Calculated properties

Experiment gives Te (P3121) an ionisation energy of 4.9 eV (sum of gap and electron affinity). When the Te(0001) surface (space group #152) (6.0 Å thick layer) is calculated with GGA-PBE, the ionisation energy is 5.77 eV.
When the (11-20) surface of SrPbTe2 (space group R-3m) (4.7 Å film) is calculated with GGA-PBEsol, the computed energy gap is 2.19 eV.
We ran r²SCAN on a Ti substitutional on Zr (TiZr) in ZrNb2CN2 (space group #12) (1/5 substitution) and found that its electronic density of states near the Fermi level (within about 0.4 eV) is 0.375 states/eV per atom.
When the Li2AgSn(1 1 0) surface (space group #225) (6.7 Å thick layer) is calculated with DFT-LDA, the work function Φ is 4.12 eV.